gaseous Fe(C9H15O2)3 (C9H15O2 has SMILES CCCCC(C(C)=O)=C(C)[O-]), from the crystal with space group P1̄, 2 formula units per primitive cell, hypothetical packing copied from the Co analogue; rev-vdW-DF2; net dipole moment: 2.10 D; mean Fe–O bond distance: 2.011 Å
superlattice of alternating (001) layers of perovskite BaTiO₃ and BaZrO₃, 2 and 2 cation planes in turn, stress-free, space group Pnc2, pseudocubic axes a ≤ b; PBEsol (remark: the same calculation in PBEsol on the r2SCAN+rVV10 structure missed its lab check); electronic contribution to the permittivity along a: 5.13; high-frequency dielectric constant along b: 5.13; clamped-ion dielectric constant in the c direction: 5.41
O at an interstitial site in amorphous In-Ga-Zn oxide (In:Ga:Zn = 1:2:1 at. ratio), at a site where it rests at charge 0 as a peroxide ion, with O bonded to Ga at 1.91 Å, Zn at 1.94 Å, and O bonded to Ga at 1.87 Å, Fermi level at the conduction band minimum, against ½O2; HSE06 (remark: a learned potential made the glass; not checked against measurements, and a related check on crystals missed; one site in one model; includes a lasting rearrangement of the glass); E_f (q = -2): -1.42 eV
amorphous In-Ga-Zn oxide (In:Ga:Zn = 1:4:1), Ga atom (bonded to 4 O; 3.11 Å from the defect) at interstitial H (charge +1; as a hydroxyl; nearest metals Ga at 2.3 Å, Zn at 2.4 Å, Zn at 2.4 Å, Ga at 2.7 Å and Ga at 3.0 Å); r2SCAN (remark: such values missed their lab check; a learned potential made the glass); gallium-71 quadrupolar coupling C_Q: -12.4 MHz; asymmetry parameter η of the electric field gradient tensor: 0.88